crystal  case  functional  remark  result
bare GaSb(110)  recoil ejection of Sb from the surface, kick along the outward normal to the Sb atom, which has 3 Sb-Ga bonds to the surface and is outermost, 1.58 nm² cell at 0 K, one trajectory after a recoil of 7.927 eV  r2SCAN molecular dynamics  -  normal kinetic energy of the Sb atom at 159.54 fs 0.98 eV; normal kinetic energy of the Sb atom at 207.54 fs 0.70 eV
surface step RuCl(CO)₃* + AlH₃Cl* → RuHCl(CO)₃* + AlH₂Cl* on the Al/Ru-terminated (110) face of RuAl  -  optB88-vdW//rev-vdW-DF2  this method puts whole depositions too far uphill  reaction energy at infinite separation of the adsorbed species -0.53 eV